First-principles data

With GGA-PBEsol, we obtain for randomly placed Al vacancies in zirconium trialuminide in I4/mmm, no. 139 (D023 structure, 2.9 per 100 lattice sites, or 4% of the Al sites) a typical nearest-neighbour Zr–Zr separation of 3.97 Å, a typical d_NN(Zr→Al) of 2.81 Å and a typical nearest-neighbour Al–Al separation of 2.81 Å.